r²SCAN ΔSCF gives O on N's site next to Si on B's site in h-BN (P63/mmc) (at the measured lattice, charge 0, atom: B with 2 N at 1.42 to 1.44 Å and 1 O at 1.44 Å, 1.4 Å from the defect) (remark: such values missed their lab check, which had only other elements) a core-level B 1s binding-energy shift (relative to the perfect crystal) of 1.39 eV, an initial-state part of the B 1s shift (relative to the perfect crystal) of 1.33 eV and a final-state (screening) part of the B 1s shift (relative to the perfect crystal) of 0.06 eV.
HSE06 on r²SCAN geometries predicts that an O atom (bonded to 1 Ga and 3 Zn at 1.89 to 2.25 Å) in Ga-Zn-O in the amorphous phase (Ga:Zn at. ratio 1:5) (quenched, defect-free, sample ID 3) (remark: such values missed their lab check; a learned potential made the glass; the sign means little, as η is near 1) has a quadrupole coupling C_Q of ¹⁷O of -2.92 MHz.
DD-r²SCAN predicts that Be on Ga's site next to Li on Ga's site in beta-Ga2O3 (C2/m) (in its lowest form at each charge) (remark: the supercell may bias an open shell's anisotropy; not checked against measurements) has a slope of the formation energy with tensile biaxial strain in the (001) plane (charge -2, Fermi level at the valence band top) of -8 meV/% and a slope of the formation energy with tensile strain under uniaxial stress along [100] (charge -2, Fermi level at the valence band top) of -17 meV/%.
r²SCAN on HSE06 geometries predicts that a boron–carbon defect pair (B_Si–C_Si) in 4H-SiC (4H polytype, charge 0, spin 1/2, on the quasi-cubic site of Si and the quasi-cubic site of Si, about C1 symmetry, nucleus: Si with 4 C at 1.87 to 1.90 Å, 1.9 Å from the atom with the most spin) (remark: the isotropic part lacks core polarization) has an isotropic ²⁹Si hyperfine coupling a of 33.1 MHz and an axial ²⁹Si hyperfine coupling b (A∥ = a + 2b) of 0.64 MHz.
RPBE on rescaled rev-vdW-DF2 geometries predicts that S diffusion into the stepped Ir(211) surface (1.4 × 10¹⁴ S atoms/cm², from the preferred adsorption site to the preferred site up to 2.15 Å below the surface) (remark: not checked against measurements; the saddle leads to a state with a displaced host atom) has an overall barrier (without zero-point energy) of 4.14 eV.
r²SCAN+rVV10 predicts that a zero-bias junction of FE Hf0.5Zr0.5O2(001) (Pca2_1) with Ti-terminated TiN(111) on both sides (8 cation planes thick, ordered alloy, rock-salt TiN strained to fit the film, abrupt single-domain model, polarization counted from cubic fluorite, with 1/2 O added and 1/2 H added for each outermost cation at its top interface, polarized toward the top interface, at the interface that the polarization points away from) (remark: not checked against measurements) has an areal density of contacts from the film's Hf to the electrode's Ti of 13.9 per nm², a shortest length of contacts from the film's Hf to the electrode's Ti of 2.94 Å and a mean length of contacts from the film's Hf to the electrode's Ti of 3.47 Å.
ωB97M-V/SMD//B3LYP-D4 predicts that the third transition state in the aqueous cleavage of the Si-N bond of Si(NH2)(OH)2-NH2 (a cluster model of silicon nitride) by HO2⁻ (keeping its O-O bond) (3 further explicit waters, etchant at 1 mol/L, associative path; at this point: Si-N breaks) has a Si-N Wiberg bond order (bond to the leaving group) of 0.15, an intrinsic atomic orbital charge on the central Si of 1.80 e and an intrinsic atomic orbital charge on the leaving N of -0.82 e.
ωB97M(2) with measured sublimation enthalpies predicts that the reaction 3 Zn(C2H5)2(g) + MoOCl3(g) → Mo(s) + 3 Zn(C2H5)Cl(g) + 5/2 C2H4(g) + CO(g) + 5/2 H2(g) (remark: the same calculation in ωB97M-V missed its lab check) has a reaction enthalpy at 298 K of 0.12 eV.
HSE06 on r²SCAN geometries gives an O atom (bonded to 2 In and 2 Zn; 3.36 Å from the defect) at an O vacancy (charge 0; the missing O was bonded to 4 Zn; nearest metals Zn at 1.5 Å, Zn at 1.6 Å, Zn at 1.7 Å, Zn at 2.9 Å and Zn at 3.2 Å) in amorphous indium gallium zinc oxide with an atomic ratio of In:Ga:Zn = 5:1:6 (remark: such values missed their lab check; a learned potential made the glass) a quadrupole coupling C_Q of ¹⁷O of 5.77 MHz.
harmonic transition-state theory on r²SCAN+rVV10//rev-vdW-DF2 predicts that Cl loss from SiHCl3* to give SiHCl2* and Cl* on the Si-terminated (112) facet of tetragonal-phase WSi2 already covered by 8.0 Cl adatoms per nm² (1.24 nm² surface supercell) (remark: the same calculation in rev-vdW-DF2 missed its lab check on clean surfaces' barriers; the surface itself rearranges; the layer rearranges into a lower form than its reference; the layer has a lower arrangement that the search missed; counts from the reactant's rearranged layer; the top may be too high, as its layer is in a higher form than the reactant's; may include a further rebuilding of the surface) has a log10 of the forward rate constant in s⁻¹ (200 °C) of -30.4, a log10 of the forward rate constant in s⁻¹ (300 °C) of -23.0 and a log10 of the forward rate constant in s⁻¹ (400 °C) of -17.8.
RPBE//rev-vdW-DF2 predicts that the loss of one Cl atom from adsorbed RhCl(CO)2 to the Rh(211) surface, leaving Rh(CO)2* and Cl*, at a chlorine precoverage of 5.6 atoms per nm² (1.07 nm² surface supercell) (remark: the layer rearranges into a higher form than its reference, and a lower one may exist; no saddle, and the path may rise further) has an energy of the proposed path's top above the adsorbed reactant of 0.29 eV.
r²SCAN predicts that a Zn atom (bonded to 4 O; 3.82 Å from the defect) at an O vacancy holding one H (charge +1; as H on metal; the missing O was bonded to 2 Ga and 2 Zn; nearest metals Zn at 1.9 Å, Ga at 1.9 Å, Zn at 2.4 Å, Ga at 2.4 Å and Zn at 3.4 Å) in amorphous Ga-Zn oxide (Ga:Zn = 2:1) (remark: such values missed their lab check; a learned potential made the glass) has a quadrupole coupling C_Q of ⁶⁷Zn of 25.8 MHz and a field-gradient asymmetry η of 0.76.
HSE06-D3(BJ)//r²SCAN+rVV10 gives the etch step (*Ge)(*GeH)2GeH + Cl2(g) → (*Ge)(*GeH)GeHCl + *GeHCl (Cl2 breaking the Ge-Ge chain bond) on (110)-oriented germanium in which every top surface atom carries one H atom (1.36 nm² supercell) (remark: its k-points omit Γ, so the gap may be too wide) a theoretical gap of the thin slab with its surface states (before the step) of 2.47 eV, a highest occupied level of the slab (before the step, relative to vacuum) of -5.14 eV, a lowest unoccupied level of the slab (before the step, relative to vacuum) of -2.67 eV, a theoretical gap of the thin slab with its surface states (after the step, with any gaseous product gone) of 2.36 eV, a highest occupied level of the slab (after the step, with any gaseous product gone, relative to vacuum) of -5.50 eV and a lowest unoccupied level of the slab (after the step, with any gaseous product gone, relative to vacuum) of -3.14 eV.
DD-PBE0 on HSE06 geometries predicts that a magnesium–tantalum defect pair (Mg_Hf–Ta_Hf) in polar orthorhombic HfO2 (Pca2_1) (charge -2, spin 1/2, about C1 symmetry, nucleus: Hf with 7 O at 2.05 to 2.25 Å, 3.56 Å from the atom with the most spin) (remark: hardly checked against measurements for such a metal; the electron may be partly the host's own; the isotropic part lacks core polarization) has an isotropic ¹⁷⁷Hf hyperfine coupling a of 8.55 MHz and an axial ¹⁷⁷Hf hyperfine coupling b (A∥ = a + 2b) of -0.26 MHz.
r²SCAN predicts that a substitutional silver impurity at the niobium site in NbB2 (P6/mmm) has a Bader charge of Ag of 0.37 e, a magnetic moment of Ag of 0 μB, a relaxation volume of 2.8 Å³, a shortest Ag-B distance of 2.46 Å and a shortest Ag-Nb distance of 3.07 Å.
r²SCAN predicts that an O vacancy decorated with 2 H atoms in the interfacial region of orthorhombic HfO2(100) on amorphous SiO2 (d = 0.7 Å from interface 1, in the o-HfO2 region) (remark: one site in one model; a lower state of another sort isn't counted; the passivant doesn't stay bonded at the defect; its depth differs with its charge; not checked against measurements) has a binding energy (positive if bound) relative to 2 free H atoms (Fermi level at the VBM of orthorhombic HfO2) of 8.76 eV.
TASK predicts that an N vacancy plus H close to the interface between Al2SiO5 and the (0001) face of GaN (0.8 Å deep in GaN, interface 2, N-face (000-1) GaN/Al2SiO5) (remark: one site in one model; a metastable level in HSE06; includes a wider rearrangement of the stack; its depth differs with its charge; the same calculation in HSE06 missed its lab check) has a transition level above valence band of GaN (+1/0) of 1.35 eV.
r²SCAN on HSE06 geometries gives a hafnium–hafnium defect pair (Hf_Ge–Hf_Ge) in quartz-type GeO2 (charge +1, spin 1/2, about C1 symmetry, nucleus: Ge with 4 O at 1.73 to 1.74 Å, 3.36 Å from the atom with the most spin) (remark: a lower, rearranged state exists) a net spin on the atom (in its Voronoi cell) of -0.001 electrons.
r²SCAN ΔSCF on r²SCAN+rVV10 geometries gives an Al atom (in CH3Al; bonded to C, and to 3 O of the surface) of the adsorbed product of the step AlMe2* → AlMe* + Me* (earlier: AlMe3 monomer dissociates at its bond to Me) on clean wz-ZnO(10-10) surface (adsorbed at a surface density of 0.75 × 10¹⁴ per cm²) (remark: its lab check passed, but had no case like this; its calibration, in a metal, may not carry over; the product may have lower forms) a core-level Al 2p3/2 binding energy (from the vacuum level of the adsorbate-free surface, calibrated to one measured line) of 78.41 eV.
BEEF-vdW on rev-vdW-DF2 geometries gives an ordered monolayer of the phosphonic acid C6H7O3P (R-PO(OH)2 → RPO3H* + H*, R = phenyl, H* on a surface anion) on pristine (10-10) face of GaN (2-molecule cell, 2.43 molecules/nm²) (remark: not checked against measurements; protons moved, so the layer isn't quite the equation's product) a reaction energy per molecule (from the uncoated surface and the gas, negative if favourable) of -4.95 eV.
r²SCAN predicts that the Ti_Ru + N_i defect complex in Ru (P6_3/mmc) (4.29 Å pair in a 96-site cell, 1 host atom common to both first shells, N–Ru coordination number 6) has a shortest N-Ru distance of 1.98 Å.
r²SCAN+rVV10 gives one monolayer of SiGeSe2 in the SnS structure type, oriented with Si,Se above and Ge,Se below (lowest structure found in 2×2 supercell search, polar lattice, SG P1) (remark: not checked against measurements; only roughly relaxed, and may have returned to the polar or another known form) a magnitude of the electrostatic potential step across it of 0.41 V and a thickness between its outer atomic planes of 3.51 Å.
HSE06 on r²SCAN+rVV10 geometries gives lanthanum-doped HfO2, monoclinic P21/c polymorph, 6.25% cation-site substitution, 1.56% of O sites vacant as compensation (+2% biaxial strain relative to the polar phase's (001) plane, lowest-energy orientation for this phase, one Hf30La2O63 SQS cell) (remark: not checked against measurements) a highest filled level relative to the polar Pca21 film's (aligned at the anions) of 0.11 eV and a lowest empty level relative to the polar Pca21 film's (aligned at the anions) of 0.16 eV.
DD-PBE0 on HSE06 geometries predicts that a fluorine–nitrogen defect pair (F_O–N_O) in ordered Hf0.5Zr0.5O2 (Pc) (polar orthorhombic phase, Hf and Zr in alternate (001) planes, charge -1, spin 1/2, on the O site with 1 Hf and 2 Zr at a mean 2.11 Å and the O site with 2 Hf and 2 Zr at a mean 2.19 Å, about C1 symmetry, nucleus: Zr with 6 O at 2.11 to 2.41 Å and 1 F at 2.17 Å, with the most spin) (remark: not checked against measurements) has a quadrupole coupling eQVzz/h of ⁹¹Zr of 22.6 MHz.
DLPNO-CCSD(T)/CBS//B3LYP-D4 plus ωB97M-V/SMD solvation gives the aqueous-phase scission of the Si-C linkage by HF in the Si(OH)3-CH3 cluster representing a low-κ SiCOH dielectric (4 further explicit waters, etchant at 1 mol/L, a second alternative to the lowest path found, dissociative path) (remark: this method missed its lab check; rough, as a constrained structure stands in for a saddle) a Gibbs energy barrier at 25 °C (largest rise from the reactants or any minimum reached first) of 198.2 kJ/mol.
G0W0@ωB97X-D3(BJ)//ωB97X-D3(BJ) gives gaseous BH(OiPr) (name: hydrido(isopropoxo)boron) (remark: not checked against measurements) a binding energy of occupied level 13 (counted from the highest, with levels of like energy grouped) of 18.3 eV, a binding energy of occupied level 14 (counted from the highest, with levels of like energy grouped) of 20.4 eV, a binding energy of occupied level 15 (counted from the highest, with levels of like energy grouped) of 23.0 eV, a binding energy of occupied level 16 (counted from the highest, with levels of like energy grouped) of 25.4 eV and a binding energy of occupied level 17 (counted from the highest, with levels of like energy grouped) of 32.1 eV.
r²SCAN gives an O atom (bonded to 3 In and 1 Zn at 1.94 to 2.22 Å) in amorphous In-Ga-Zn oxide (In:Ga:Zn = 4:1:1) (defect-free, quenched sample 5) (remark: such values missed their lab check; a learned potential made the glass; the sign means little, as η is near 1) a quadrupole coupling C_Q of ¹⁷O of 1.36 MHz and a field-gradient asymmetry η of 0.94.
LAK with a full core hole on r²SCAN geometries gives a random O atom in low-density amorphous InGaZnO4 (5.53 g/cm³) (defect-free) (remark: such values missed their lab check; a learned potential made the glass) an onset of the O K-edge absorption (where the cross-section reaches 0.25 Mb, with 1 eV broadening, calibrated to ZnO's measured peak, mean over the 4 sites where it's bonded to 1 Ga and 3 Zn) of 531.98 eV, an onset of the O K-edge absorption (where the cross-section reaches 0.25 Mb, with 1 eV broadening, calibrated to ZnO's measured peak, mean over the 5 sites where it's bonded to 2 In, 1 Ga and 1 Zn) of 532.00 eV, an onset of the O K-edge absorption (where the cross-section reaches 0.25 Mb, with 1 eV broadening, calibrated to ZnO's measured peak, mean over the 5 sites where it's bonded to 2 In and 2 Zn) of 531.63 eV, an onset of the O K-edge absorption (where the cross-section reaches 0.25 Mb, with 1 eV broadening, calibrated to ZnO's measured peak, mean over the 4 sites where it's bonded to 4 In) of 531.66 eV and an onset of the O K-edge absorption (where the cross-section reaches 0.25 Mb, with 1 eV broadening, calibrated to ZnO's measured peak, mean over the 6 sites where it's bonded to 1 In and 2 Ga) of 532.37 eV.
HSE predicts that a substitutional manganese impurity at the aluminum site in ordered Ga0.25Al0.75P (P-43m) (ordered phase of the alloy) (remark: this method missed its lab check) has a highest stable charge of 1 e and a lowest stable charge of -1 e.
DD-PBE0 predicts that V_O in a-In-Ga-Mg-O (In:Ga:Mg = 1:1:1) (remark: a learned potential made the glass; not checked against measurements; at some sites another trap is over 1 eV lower) has a standard deviation over sites of the transition level (+2/0) of 0.33 eV, a standard deviation over sites of the transition level (+2/0, after any downhill hop at each charge) of 0.26 eV and a standard deviation over sites of the transition level (+2/0, with both charges kept at one site) of 0.38 eV.
RPBE on r²SCAN geometries predicts that palladium diffusing by the vacancy mechanism in VN (P-6m2) (substitutional on the N site, paired with V_N) (remark: not checked against measurements; an upper bound; activation energies built on it missed their lab check) has a migration barrier (within the (001) plane) of 3.06 eV, a upper bound on the migration barrier (in all three dimensions) of 3.44 eV and a top of the highest hop in which the guest moves (above the lowest guest-vacancy pair) of 1.00 eV.
RPBE//rev-vdW-DF2 gives adsorbed SiH3SiH2SiH2 on the Si-terminated (111) surface of C54-phase TiSi2 at a N(CH3)2 precoverage of 3.7 nm⁻² (1.36 nm² surface supercell) (remark: the same calculation in rev-vdW-DF2 missed its lab check on clean surfaces; the layer rearranges into a higher form than its reference, and a lower one may exist; an adsorbed state may be short-lived) a formation energy (against SiH4(g) and H2(g)) of 1.32 eV and a change in adsorption energy from the clean surface (positive if weaker) of 0.89 eV.